Computed values

With GW (G₀W₀@PBE), we obtain for zinc-blende ZnO (under 3 GPa) a computed E_gap of 1.9 eV. As measured, ZnO (zinc blende, F-43m) at ambient pressure has a band gap of 3.27 eV.